DFT results

r2SCAN+rVV10 gives Hf2VTe4 in C2/m a maximum sphere-projected spin moment of 2.32 μ_B.
DFT (r2SCAN) predicts that Fe4IrGa in P4/mmm has a NN Fe–Fe separation of 2.51 Å, a closest Fe–Ga contact distance of 2.52 Å and a closest Fe–Ir contact distance of 2.60 Å.
DFT (r2SCAN) gives Co4Ir5 in Immm a modulus of rigidity (G) of 137 GPa, a modulus of elasticity in tension of 354 GPa, a Poisson's ratio ν of 0.29, a ρ of 17.2 g/cc, a bulk modulus B of 282 GPa and a universal anisotropic index of 1.2.
DFT (r2SCAN) predicts that cadmium thiochromite thiospinel has a number of electrons in occupied 4d states per Cd atom of 10, a mean energy of the filled cadmium 4d states measured from the valence band edge of -8.06 eV, a number of electrons in occupied 3d states per Cr atom of 4.6, a mean energy of the filled chromium 3d states measured from the valence band edge of -1.95 eV, a number of electrons in occupied 3p states per S atom of 4.8 and a mean energy of the filled sulfur 3p states measured from the valence band edge of -2.72 eV.